DFT results

Task: estimate the transition-state theory on HSE06-D3(BJ)//r2SCAN+rVV10 result for the reaction [C4H12NSi]* + Ru(dmbd)(CO)3 → [C4H12NSi]Ru(dmbd)(CO)2* + CO (Ru(dmbd)(CO)3 = tricarbonyl(2,3-dimethylbutadiene)ruthenium) at a full inhibitor layer of bis(dimethylamino)dimethylsilane (bound by SiMe2(NMe2)2 + H* → SiC4H12N* + C2H7N; 0.7 per nm²) on methylated a-SiO<sub>2</sub> (SiOCH model) with 2.8 Si-CH<sub>3</sub> and 1.4 OH per nm² (surface cell area 1.45 nm², p = 10 Pa) (remark: not checked against measurements; an unconfirmed saddle; one patch of a glass that a learned potential made; the slab may have a lower form; with estimated vibrations).
Answer: lg(r<sub>net</sub> / s⁻¹) per site, competing pathways excluded, T = 150 °C -18.4, lg(r<sub>net</sub> / s⁻¹) per site, competing pathways excluded, T = 250 °C -15.4 and lg(r<sub>net</sub> / s⁻¹) per site, competing pathways excluded, T = 350 °C -13.3